First-principles data

BaLuTe2F (P4/mmm, no. 123)
functional: WC
lowest optical phonon at the zone centre (negative if imaginary): 39.86 cm⁻¹

Au4MnGa (Cmmm)
functional: MACE-MPA-0 (machine-learned potential)
lowest optical phonon at the zone centre (negative if imaginary): 21.27 cm⁻¹

HfWS2Se2 (P-3m1, no. 164)
functional: r2SCAN+rVV10
lowest optical phonon at the zone centre (negative if imaginary): 25.61 cm⁻¹

O2ClF (Cc, no. 9)
functional: PBEsol+D3
lowest optical phonon at the zone centre (negative if imaginary): 50.55 cm⁻¹